Calculated properties

Within GGA-PBEsol, Fe5Co2Pt2Ni [#99] is found to have an a-axis lattice constant of 2.683 angstrom, a c of 16.58 angstrom, a theoretical density of 11.77 g cm⁻³, a mean distance to the closest neighbouring atom of 2.495 angstrom, a shortest Ni–neighbor distance in the first coordination shell of 2.455 angstrom and a longest Ni–X distance (X = first-shell neighbor) of 2.683 angstrom.